compound & case & theory & remark & no. of unpaired electrons for defect charge +2 & no. of unpaired electrons for defect charge +1 & no. of unpaired electrons for defect charge 0 & no. of unpaired electrons for defect charge -1 & local magnetic moment on the Ce atom in charge state -1, within its PAW sphere [μB] \\
\hline
zircon-type ZrSiO$_4$ & Ce$_\text{Si}$ & DFT (r2SCAN) & the spin is unsure & 0.0 & 1 & 0.0 & 1 & 0.87 \\